DFT results

At the r²SCAN+rVV10 level, a surface O atom (bonded to 2 H and Zn; donating 2 H bonds to O; 0.6 Å above the adsorbate-free surface's top heavy atom) beside reacted Si2Cl6 (split into Cl5Si2 (on O) and Cl (on Zn)) on (0001)-oriented wurtzite-phase ZnO, surface-hydroxylated to 5.6 bridging OH groups/nm² (coverage = 0.92/nm2) (remark: the slab has an unscreened polarization field; other products may be lower) shows a shortest bond length O-H of 0.98 Å, a longest bond length O-H of 1.00 Å, a bond length O-Zn of 2.04 Å and a shortest hydrogen-bond length from H to its acceptor (donated to O) of 1.70 Å.